First-principles data

| compound | system | method | remark | result |
|---|---|---|---|---|
| amorphous Ga-Zn oxide (Ga:Zn = 2:1) | O atom (bonded to 3 Ga at 1.86 to 1.95 Å), defect-free, quenched sample 8 | r²SCAN with semicore states | such values missed their lab check; a learned potential made the glass | ¹⁷O quadrupolar coupling constant C_Q 7.01 MHz |
| a-InZnO (In:Zn = 5:1) | O atom (bonded to 4 In at 2.04 to 2.33 Å), pristine, quenched model 7 | LAK on r²SCAN geometries | such values missed their lab check; a learned potential made the glass | ¹⁷O quadrupolar coupling constant C_Q 2.65 MHz |
| amorphous oxide with a metal composition of In:Ga:Zn = 3:2:1 | O atom (bonded to 2 In and 2 Ga; to 2 In and 1 Ga without the defect; 3.30 Å from the defect) at an O vacancy holding one H (charge -1; as H on metal; the missing O was bonded to 2 In and 1 Ga; nearest metals In at 1.9 Å, In at 2.1 Å, Ga at 2.4 Å, Ga at 3.3 Å and Ga at 3.4 Å) | r2SCAN | such values missed their lab check; a learned potential made the glass; it may ionize in a larger cell; metals trap two of the electrons, and in HSE06 such forms are almost never as stable as charge +1 | ¹⁷O quadrupolar coupling constant C_Q -2.66 MHz; electric field gradient asymmetry parameter 0.66 |
| amorphous oxide with a metal composition of In:Ga:Zn = 10:1:1 | O atom (bonded to 4 In; 3.23 Å from the defect) at an O vacancy holding two H (charge 0; as two H on metals; the missing O was bonded to 2 Ga and 1 Zn; nearest metals Ga at 1.6 Å, Ga at 2.1 Å, Zn at 2.1 Å, Ga at 3.2 Å and In at 3.5 Å) | LAK on r²SCAN geometries | such values missed their lab check; a learned potential made the glass; includes a lasting rearrangement of the glass | ¹⁷O quadrupolar coupling constant C_Q -1.81 MHz |
| a-GaZnO (Ga:Zn = 1:2) | O atom (bonded to 1 Ga and 3 Zn; 3.86 Å from the defect) at an O vacancy (charge +2; the missing O was bonded to 4 Zn; nearest metals Zn at 2.2 Å, Zn at 2.6 Å, Zn at 2.8 Å, Ga at 3.1 Å and Zn at 3.3 Å) | HSE06 on r²SCAN geometries | such values missed their lab check; a learned potential made the glass; includes a lasting rearrangement of the glass | ¹⁷O quadrupolar coupling constant C_Q 2.38 MHz |
| amorphous oxide with a metal composition of In:Ga:Zn = 3:1:1 | O atom (bonded to 3 In and 1 Ga; to 3 In and 1 Zn without the defect; 3.85 Å from the defect) at an O vacancy with one H 3.9 Å away (charge +1; as H on metal; the missing O was bonded to 1 In and 3 Zn; the metals nearest to the vacant site are Zn at 2.0 Å, Zn at 2.1 Å, Zn at 2.4 Å, In at 2.5 Å and In at 3.0 Å) | LAK on r²SCAN geometries | such values missed their lab check; a learned potential made the glass | ¹⁷O quadrupolar coupling constant C_Q -1.20 MHz |
| am-Ga₂O₃ | O atom (bonded to 3 Ga at 1.83 to 2.09 Å), pristine, quenched model 8 | LAK on r²SCAN geometries | such values missed their lab check; a learned potential made the glass | ¹⁷O quadrupolar coupling constant C_Q 5.61 MHz |
| amorphous oxide with a metal composition of In:Ga:Zn = 1:4:1 | O atom (bonded to 2 In and 2 Zn; to 2 In and 1 Zn without the defect; 2.82 Å from the defect) at interstitial H (charge -1; as a hydroxyl; nearest metals Zn at 2.4 Å, Ga at 2.5 Å, Zn at 2.6 Å, Ga at 2.6 Å and In at 3.1 Å) | r2SCAN | such values missed their lab check; a learned potential made the glass; metals trap two of the electrons, and in HSE06 such forms are almost never as stable as charge +1; includes a lasting rearrangement of the glass | ¹⁷O quadrupolar coupling constant C_Q 3.54 MHz; electric field gradient asymmetry parameter 0.54 |
| amorphous oxide with a metal composition of In:Ga:Zn = 1:2:1 | O atom (bonded to 3 Ga; 3.48 Å from the defect) at an O vacancy (charge +2; the missing O was bonded to 1 In, 1 Ga and 1 Zn; nearest metals Ga at 1.9 Å, Zn at 2.1 Å, In at 3.0 Å, In at 3.1 Å and In at 3.4 Å) | LAK on r²SCAN geometries | such values missed their lab check; a learned potential made the glass; the structure isn't a minimum in HSE06; includes a lasting rearrangement of the glass | ¹⁷O quadrupolar coupling constant C_Q 4.33 MHz |
| a-InGaO (In:Ga = 1:1) | O atom (bonded to 1 In and 2 Ga; 2.68 Å from the defect) at interstitial H (charge -1; as H on metal; nearest metals Ga at 1.5 Å, Ga at 2.6 Å, Ga at 2.9 Å, In at 2.9 Å and Ga at 3.0 Å) | LAK on r²SCAN geometries | such values missed their lab check; a learned potential made the glass; usually not the lowest form at this charge; includes a lasting rearrangement of the glass | ¹⁷O quadrupolar coupling constant C_Q 3.89 MHz |
| amorphous Ga-Zn oxide (Ga:Zn = 5:1) | O atom (bonded to 3 Ga; 3.75 Å from the defect) at an O vacancy (charge 0; the missing O was bonded to 2 Ga and 1 Zn; nearest metals Ga at 1.6 Å, Ga at 1.7 Å, Zn at 2.6 Å, Ga at 3.0 Å and Ga at 3.3 Å) | HSE06 on r²SCAN geometries | such values missed their lab check; a learned potential made the glass | ¹⁷O quadrupolar coupling constant C_Q 5.75 MHz |
| InGaZnO₄ quenched into the amorphous state at 270 K ps⁻¹ | O atom (bonded to 2 In, 1 Ga and 1 Zn; 3.53 Å from the defect) at an O vacancy with one H 3.5 Å away (charge -1; as H on metal; the missing O was bonded to 1 In and 3 Zn; the metals nearest to the vacant site are In at 1.6 Å, In at 1.8 Å, Zn at 2.0 Å, Zn at 3.6 Å and In at 3.9 Å) | r2SCAN | such values missed their lab check; a learned potential made the glass; metals trap two of the electrons, and in HSE06 such forms are almost never as stable as charge +1; includes a lasting rearrangement of the glass | ¹⁷O quadrupolar coupling constant C_Q -3.69 MHz; electric field gradient asymmetry parameter 0.40 |
| amorphous oxide with a metal composition of In:Ga:Zn = 2:3:1 | O atom (bonded to 1 In and 2 Ga; 2.72 Å from the defect) at interstitial H (charge -1; as H on metal; nearest metals In at 1.7 Å, In at 3.0 Å, Ga at 3.1 Å, Ga at 3.3 Å and Ga at 3.6 Å) | HSE06 on r²SCAN geometries | such values missed their lab check; a learned potential made the glass; usually not the lowest form at this charge | ¹⁷O quadrupolar coupling constant C_Q 5.83 MHz |
| amorphous In-Ga-Zn oxide (In:Ga:Zn = 5:1:6) | O atom (bonded to 4 In; 2.80 Å from the defect) at interstitial H (charge -1; as H on metal; nearest metals In at 1.8 Å, In at 1.9 Å, In at 2.8 Å, Ga at 3.1 Å and In at 3.5 Å) | HSE06 on r²SCAN geometries | such values missed their lab check; a learned potential made the glass; usually not the lowest form at this charge; includes a lasting rearrangement of the glass | ¹⁷O quadrupolar coupling constant C_Q 3.30 MHz |
| a-InGaO (In:Ga = 3:1) | O atom (bonded to 4 In; 3.61 Å from the defect) at interstitial H (charge +1; as a hydroxyl; nearest metals Ga at 2.5 Å, In at 2.5 Å, In at 2.6 Å, In at 2.6 Å and In at 3.1 Å) | LAK on r²SCAN geometries | such values missed their lab check; a learned potential made the glass | ¹⁷O quadrupolar coupling constant C_Q 2.55 MHz |
| a-InGaO (In:Ga = 1:2) | O atom (bonded to 1 In and 2 Ga; 3.10 Å from the defect) at an O vacancy (charge 0; the missing O was bonded to 1 In and 2 Ga; nearest metals In at 1.7 Å, Ga at 1.8 Å, Ga at 2.8 Å, Ga at 3.1 Å and In at 3.3 Å) | LAK on r²SCAN geometries | such values missed their lab check; a learned potential made the glass; includes a lasting rearrangement of the glass | ¹⁷O quadrupolar coupling constant C_Q 4.14 MHz |
| a-InZnO (In:Zn = 1:2) | O atom (bonded to 1 In and 3 Zn; 3.84 Å from the defect) at interstitial H (charge -1; as a hydroxyl; nearest metals Zn at 2.4 Å, In at 2.5 Å, Zn at 2.6 Å, In at 2.7 Å and Zn at 2.7 Å) | r2SCAN | such values missed their lab check; a learned potential made the glass; it may ionize in a larger cell; metals trap two of the electrons, and in HSE06 such forms are almost never as stable as charge +1 | ¹⁷O quadrupolar coupling constant C_Q -1.42 MHz; electric field gradient asymmetry parameter 0.34 |
| a-GaZnO (Ga:Zn = 1:1) | O atom (bonded to 2 Ga and 1 Zn; 2.80 Å from the defect) at an O vacancy (charge +2; the missing O was bonded to 2 Ga and 1 Zn; nearest metals Ga at 2.0 Å, Ga at 2.1 Å, Zn at 2.5 Å, Ga at 3.3 Å and Ga at 3.4 Å) | r2SCAN | such values missed their lab check; a learned potential made the glass | ¹⁷O quadrupolar coupling constant C_Q 4.39 MHz; electric field gradient asymmetry parameter 0.31 |
| amorphous In-Ga oxide (In:Ga = 1:5) | O atom (bonded to 3 Ga; 3.28 Å from the defect) at interstitial H (charge -1; as a hydroxyl; nearest metals Ga at 2.2 Å, Ga at 2.3 Å, In at 2.7 Å, Ga at 3.3 Å and Ga at 3.6 Å) | HSE06 on r²SCAN geometries | such values missed their lab check; a learned potential made the glass; the structure isn't a minimum in HSE06; it may ionize in a larger cell; metals trap two of the electrons, and in HSE06 such forms are almost never as stable as charge +1 | ¹⁷O quadrupolar coupling constant C_Q 5.89 MHz |
| a-InZnO (In:Zn = 2:1) | O atom (bonded to 2 In and 1 Zn; to 3 In and 1 Zn without the defect; 3.68 Å from the defect) at interstitial H (charge -1; as a hydroxyl; nearest metals Zn at 2.5 Å, In at 2.6 Å, In at 2.6 Å, Zn at 2.7 Å and In at 2.9 Å) | HSE06 on r²SCAN geometries | such values missed their lab check; a learned potential made the glass; it may ionize in a larger cell; metals trap two of the electrons, and in HSE06 such forms are almost never as stable as charge +1; includes a lasting rearrangement of the glass | ¹⁷O quadrupolar coupling constant C_Q 4.31 MHz |
| am-In₂O₃ | O atom (bonded to 4 In; 2.79 Å from the defect) at interstitial H (charge -1; as H on metal; nearest metals In at 2.0 Å, In at 2.1 Å, In at 2.4 Å, In at 2.8 Å and In at 3.3 Å) | r2SCAN | such values missed their lab check; a learned potential made the glass; usually not the lowest form at this charge | ¹⁷O quadrupolar coupling constant C_Q 1.47 MHz; electric field gradient asymmetry parameter 0.45 |
| a-InZnO (In:Zn = 1:5) | O atom (bonded to 1 In and 3 Zn; 3.01 Å from the defect) at an O vacancy holding two H (charge +2; as one H on metal and a hydroxyl; the missing O was bonded to 4 Zn; nearest metals Zn at 1.9 Å, Zn at 2.0 Å, Zn at 2.2 Å, Zn at 2.4 Å and Zn at 2.7 Å) | r2SCAN | such values missed their lab check; a learned potential made the glass | ¹⁷O quadrupolar coupling constant C_Q 1.06 MHz; electric field gradient asymmetry parameter 0.40 |
| amorphous In-Ga-Zn oxide (In:Ga:Zn = 5:1:3) | O atom (bonded to 2 Ga and 2 Zn; 3.86 Å from the defect) at interstitial H (charge +1; as a hydroxyl; nearest metals Zn at 2.3 Å, Zn at 2.4 Å, Zn at 2.6 Å, In at 2.8 Å and Zn at 3.0 Å) | r2SCAN | such values missed their lab check; a learned potential made the glass | ¹⁷O quadrupolar coupling constant C_Q 1.55 MHz; electric field gradient asymmetry parameter 0.36 |
| a-InGaO (In:Ga = 2:1) | O atom (bonded to 3 In and 1 Ga; 3.00 Å from the defect) at an O vacancy (charge 0; the missing O was bonded to 1 In and 2 Ga; nearest metals Ga at 1.5 Å, In at 2.1 Å, Ga at 2.1 Å, In at 3.0 Å and In at 3.5 Å) | r2SCAN | such values missed their lab check; a learned potential made the glass | ¹⁷O quadrupolar coupling constant C_Q -2.55 MHz; electric field gradient asymmetry parameter 0.86 |
| a-InZnO (In:Zn = 1:1) | O atom (bonded to 3 In and 1 Zn at 1.94 to 2.55 Å), pristine, quenched model 5 | LAK on r²SCAN geometries | such values missed their lab check; a learned potential made the glass | ¹⁷O quadrupolar coupling constant C_Q -1.29 MHz |
| amorphous oxide with a metal composition of In:Ga:Zn = 4:1:1 | O atom (bonded to 1 In, 1 Ga and 1 Zn at 1.84 to 2.03 Å), pristine, quenched model 6 | r²SCAN with semicore states | such values missed their lab check; a learned potential made the glass | ¹⁷O quadrupolar coupling constant C_Q 4.25 MHz |
| a-InZnO (In:Zn = 1:3) | O atom (neighbours Zn at 1.90 Å (which has 4 O), Zn at 2.01 Å (4 O), Zn at 2.02 Å (4 O), In at 2.08 Å (5 O); 2.39 Å from the defect) at an O vacancy (charge +2; the missing O was bonded to 2 In and 2 Zn; nearest metals Zn at 2.1 Å, Zn at 2.5 Å, In at 2.5 Å, Zn at 2.9 Å and In at 2.9 Å) | HSE06 on r²SCAN geometries | such values missed their lab check; a learned potential made the glass; includes a lasting rearrangement of the glass | ¹⁷O quadrupolar coupling constant C_Q -2.32 MHz; electric field gradient asymmetry parameter 0.20 |
| a-GaZnO (Ga:Zn = 1:5) | O atom (bonded to 4 Zn at 1.98 to 2.05 Å), pristine, quenched model 6 | r²SCAN with semicore states | such values missed their lab check; a learned potential made the glass | ¹⁷O quadrupolar coupling constant C_Q 1.81 MHz |
| amorphous oxide with a metal composition of In:Ga:Zn = 1:3:6 | O atom (bonded to 3 Zn; 3.55 Å from the defect) at interstitial H (charge -1; as a hydroxyl; nearest metals Ga at 2.3 Å, Zn at 2.3 Å, Zn at 2.6 Å, Zn at 2.7 Å and Zn at 2.8 Å) | HSE06 on r²SCAN geometries | such values missed their lab check; a learned potential made the glass; metals trap two of the electrons, and in HSE06 such forms are almost never as stable as charge +1; the sign means little, as η is near 1 | ¹⁷O quadrupolar coupling constant C_Q 3.00 MHz |
| amorphous oxide with a metal composition of In:Ga:Zn = 1:1:2 | O atom (bonded to 1 In, 1 Ga and 1 Zn; to 1 In, 1 Ga and 2 Zn without the defect; 2.11 Å from the defect) at an O vacancy (charge +2; the missing O was bonded to 1 In and 2 Zn; nearest metals Zn at 2.0 Å, Zn at 2.4 Å, In at 2.7 Å, Ga at 3.1 Å and Ga at 3.5 Å) | r2SCAN | such values missed their lab check; a learned potential made the glass | ¹⁷O quadrupolar coupling constant C_Q -3.84 MHz; electric field gradient asymmetry parameter 0.86 |